{"formula": "trigonal Ca2SnTe3", "sg": "P-3m1", "case": "(11-20) slab, 13.4 Å film", "xc": "DFT-PBEsol", "valence band maximum below the vacuum level [eV]": 4.3}
{"formula": "Zr7TaC4N4", "sg": "Pm", "xc": "HSE03", "density of states N(E) averaged over approximately E_F ± 0.4 eV [states/eV per atom]": 0.257}
{"formula": "bcc Fe", "sg": "Im-3m", "case": "substitutional magnesium (Mg_Fe), 1 in 32", "xc": "r2SCAN+rVV10", "density of states N(E) averaged over approximately E_F ± 0.4 eV [states/eV per atom]": 0.724, "spin polarisation of the electronic states near the Fermi level [%]": -60.33, "net μ_spin per cell [μB]": 81.45, "largest single-site spin moment (m_max) [μB]": 2.792}
{"formula": "rhombohedral La2AuAl6Ge4", "sg": "R-3m", "case": "neutral vacancy on the gold sublattice (V_Au), 52-atom cell, from the pure elements", "xc": "DFT-PBEsol", "E_f [eV]": 3.0}